DFT results

crystal & symmetry & system & theory & remark & result \\
\hline
bcc Mo(110) / AlNi-terminated Cmmm Ni5Al3(001) junction & - & bottom layer first, 14 lower to 4 upper surface cells, strain at most 2.4%, close-packed rows parallel & PBEsol + Landauer transport & the same calculation in r2SCAN missed its lab check on sharp joins of pure metals; an idealized interface & AR 2.06 fΩ m²; mean electron reflectance for upward incidence from the lower Mo 74.5 %; R̄ for electrons incident from the upper Ni₅Al₃ 52.0 %; G/A (Landauer) 0.3074 ×10¹⁵ S/m² \\
amorphous In-Ga-Zn-O (In:Ga:Zn = 1:2:1) & - & O atom (bonded to 1 In and 2 Ga at 1.89 to 2.10 Å), quenched, defect-free, sample ID 1 & LAK on r2SCAN geometries & such values missed their lab check; a learned potential made the glass & ¹⁷O C_Q 4.50 MHz \\
clean Si(001)-2×1 & - & band of the Si-H stretch of SiH3 bonded to C (the lower in wavenumber of 2 such; 2 modes per cell) at the reacting site after the step SiH4(g) → SiH3* + H* (at the two atoms of one dimer (bare Si and bare C)), 2.4 nm² cell & r2SCAN+rVV10 & the structure has an imaginary mode, so may not be a minimum; the product may have lower forms & ⟨d⟩ of the stretching bonds 1.489 angstrom; longitudinal Cartesian force constant between the bonded atoms 15.9 eV/Å² \\
formation of the neutral complex [Ca(C₂O₄)(H₂O)₆] from [Ca(H₂O)₉]²⁺ and C₂O₄²⁻ with release of 3 H₂O in aqueous solution & - & ligand, in any protonation state: oxalate & ωB97M-V/SMD//B3LYP-D4 with no outer waters & this method missed its lab check; the method's mean absolute error on like measurements is 8.1 log units & log10 of the association constant at 25 °C 12.6; ΔG°_rxn(25 °C) -71.7 kJ/mol \\
amorphous oxide of In and Ga in the atomic ratio 3:1 & - & H atom (neighbours In at 1.83 Å (which has 4 O), In at 1.97 Å (4 O); nearest O at 2.40 and 2.46 Å) at interstitial H (charge -1; as H on metal; nearest metals In at 1.8 Å, In at 2.0 Å, Ga at 2.4 Å, In at 2.9 Å and In at 3.5 Å) & LAK on r2SCAN geometries & such values missed their lab check, which had only other elements; a learned potential made the glass; usually not the lowest form at this charge; includes a lasting rearrangement of the glass; the sign means little, as η is near 1 & ²H quadrupole coupling constant C_Q 0.041 MHz; asymmetry parameter of the nuclear quadrupole interaction 0.92 \\
wurtzite GaN alloyed with Sc at 25% of the cation sites & - & (0001) thin film, in-plane biaxial strain +2%, one Ga₃₆Sc₁₂N₄₈ quasirandom supercell, homogeneous ferroelectric switching along the path through the planar h-BN-like configuration & DFT-PBEsol & not checked against measurements & energy barrier to polarisation reversal, ΔEb 262.9 meV per formula unit; energy difference between the reversed and initial states at fixed dopant positions 2.1 meV per formula unit \\
gaseous ScF3 & - & name: scandium trifluoride & ωB97M-V without VV10//ωB97X-D3(BJ) & not checked against measurements & static isotropic electronic polarizability α_iso 4.15 Å^3 \\
tetragonal Pt₂Si & I4/mmm & randomly distributed Si vacancies, 6.1 defects per 100 lattice sites, i.e. 18% of the Si sublattice & r2SCAN on PBEsol geometries & even the perfect host changes shape in PBEsol, so it may not keep this structure & DOS at EF 0.27 states/(eV atom) \\
Si–O bond-breaking reaction of Si(OH)₂F-OSi(OH)₃ (SiO₂ cluster model) in water with NH₂OH as the O-nucleophile & - & extra explicit waters: 3, etchant: 1 M, mechanism: associative & PBE0-D3(BJ)/SMD//B3LYP-D4 & this method missed its lab check & ΔGRC relative to isolated reactants (T = 25 °C) -6.3 kJ/mol; ΔG_TS1 relative to the sum of the isolated reactants (Si–O bond making, T = 25 °C) 22.4 kJ/mol; ΔG(INT1, adduct) at 25 °C relative to separated reactants 5.0 kJ/mol; relative Gibbs energy of the adduct INT2 (25 °C, separated reactants as zero) 68.5 kJ/mol; ΔG(TS3, Si–O cleavage) vs. separated reactants at 25 °C 73.1 kJ/mol; Gibbs free energy of the product complex relative to the separated reactants at 25 °C 28.0 kJ/mol \\
NiCl + H⁺ + 2e⁻ channel in the electron ionization of gas-phase NiHCl & - & - & r2SCAN-D4//ωB97X-D3(BJ) & not checked against measurements & thermodynamic energy threshold E_thr at 0 K 16.31 eV \\
amorphous HfO2 with 6.7 OH per nm² & - & reaction Ru(tmm)(CO)3 → Ru(tmm)(CO)2* + CO (Ru(tmm)(CO)3 = tricarbonyl(trimethylenemethane)ruthenium), 1.19 nm² cell, gas at 10 Pa & transition-state theory on ωB97M-V//r2SCAN+rVV10 & r2SCAN+rVV10 missed its lab check on sticking probabilities; one patch of a glass that a learned potential made; with estimated vibrations & log10 of the net rate per site in s⁻¹ at 150 °C, for this reaction in the absence of competing ones -9.6; log10 of the net rate per site in s⁻¹ at 250 °C, for this reaction in the absence of competing ones -7.9; log10 of the net rate per site in s⁻¹ at 350 °C, for this reaction in the absence of competing ones -6.7; log10 of the net rate per site in s⁻¹ at 450 °C, for this reaction in the absence of competing ones -5.8 \\
Er-doped monoclinic ZrO₂ (P21/c) with Er on 6.25% of cation sites and charge-compensating vacancies on 1.56% of O sites & - & lattice-matched to the polar phase's (001) plane under 0% biaxial strain, own minimum-energy orientation, cation disorder from a single Zr₃₀Er₂O₆₃ SQS & r2SCAN+rVV10 & - & mass density ρ 6.020 g/cm^3; effective polar phonon wavenumber 348 cm⁻¹ \\
cubic Al & Fm3̄m & cleavage along a (111) plane doped with W at Al sites, tungsten sheet concentration 3.63/nm², equivalent to 1 in every 4 primitive planar cells, neutral supercell, split at an interlayer distance of 2.30 Å & RPBE on rescaled r2SCAN geometries & not checked against measurements & change in work of separation per W solute atom vs. the undoped crystal, without surface relaxation 0.80 eV; critical stress σc for rigid cleavage, estimated at the r²SCAN peak-stress opening 14.1 GPa; relative change in cohesive strength vs. the pure crystal (estimated at the r2SCAN peak-stress separation) 30.6 % \\
Ti(CH3NCH2)(N(CH3)2) adsorbed on Si-terminated C54-TiSi2(111) & - & - & rev-vdW-DF2 & - & maximum C-N bond length within the adsorbate 1.48 angstrom \\
Ga₂O₃ (amorphous) & - & Ga atom (neighbours O at 1.81, 1.86, 1.87 and 1.89 Å; nearest metal Ga at 2.93 Å; 4.45 Å from the defect) at an O vacancy (charge +1; the missing O was bonded to 3 Ga; nearest metals Ga at 1.7 Å, Ga at 1.7 Å, Ga at 2.5 Å, Ga at 3.1 Å and Ga at 3.1 Å) & HSE06 on r2SCAN geometries & not checked against measurements; a learned potential made the glass; this method's Ga and In couplings were 30 to 70% too small in two measured radicals; the isotropic part lacks core polarization; this form is never the stable one in HSE06 & ⁶⁹Ga Fermi-contact hyperfine constant 45.1 MHz; smallest-magnitude ⁶⁹Ga A-tensor principal value 43.7 MHz; ⁶⁹Ga hyperfine principal value (intermediate in magnitude) 43.9 MHz; principal ⁶⁹Ga HFCC (largest in magnitude) 47.6 MHz \\
Hf(NH)I(ads) → HfNI(ads) + H(ads) on HfN(100) with mixed Hf/N termination & - & - & RPBE//rev-vdW-DF2 & the program warned about an electronic state; the barrier may be too low, as DFT didn't follow the whole path & activation energy from the adsorbed reactant 1.09 eV \\